Calculated properties

Crystal & Case & Theory & Bader charge of Hf (mean over 2 atoms 4.4 Å from the defect's centre) [e] & Bader charge of Hf (one atom 4.5 Å from the defect's centre) [e] \\
\hline
baddeleyite-type hafnia & Ca$_{\mathrm{Hf}}$-Nb$_{\mathrm{Hf}}$ associate, charge state -1 & r²SCAN & 2.65 & 2.64 \\